Computed values

LAK on r2SCAN geometries predicts that an In atom (bonded to 6 O; to 5 O without the defect; 2.80 Å from the defect) at interstitial H (charge +1; as a hydroxyl; nearest metals Zn at 2.2 Å, Ga at 2.4 Å, In at 2.5 Å, In at 2.8 Å and In at 2.9 Å) in amorphous In-Ga-Zn oxide (In:Ga:Zn = 5:1:3) (remark: such values missed their lab check, which had only other elements; a learned potential made the glass; the sign means little, as η is near 1) has a quadrupole coupling C_Q of ¹¹⁵In of 328 MHz.
r2SCAN ΔSCF on r2SCAN+rVV10 geometries gives an Al atom (in AlBr2; bonded to 2 Br, and to 3 N of the surface) of the adsorbed product of the step N-H* + AlBr3 → N-AlBr2* + HBr on AlN(10-10) slab with each top Al terminated by a single NH₂ and each top N by a single H (θ = 1.08 nm⁻²) (remark: its lab check passed, but had no case like this; the product may have lower forms) a core-level Al 2p3/2 binding-energy shift (relative to the substrate's own line) of 1.22 eV, an initial-state part of the Al 2p3/2 shift (relative to the substrate's own line) of 1.13 eV and a final-state (screening) part of the Al 2p3/2 shift (relative to the substrate's own line) of 0.09 eV.
ωB97M(2)//PBE0-D3(BJ) gives the gas-phase reaction SnH3(OiPr) → SnH2(OiPr) + H a bond dissociation enthalpy at 298 K of 310.5 kJ/mol.
HSE06 on r2SCAN+rVV10 geometries gives wurtzite GaN with La on 16.7% of the cation sites ((0001) film at +3% biaxial strain, one quasi-random Ga40La8N48 cell, uniform polarization reversal through the layered hexagonal structure) (remark: not checked against measurements) a switching barrier of 364.8 meV per formula unit.